(2×2)-O_hcp/Ru(0001) at θ_O = 0.25, intact adsorbed COS, θ = 0.99 nm⁻² / r²SCAN on r²SCAN+rVV10 geometries (remark: partly dissociated, with a bond stretched by over 18%; at best metastable, as a reacted form is lower) / work function with the adsorbate: 5.39 eV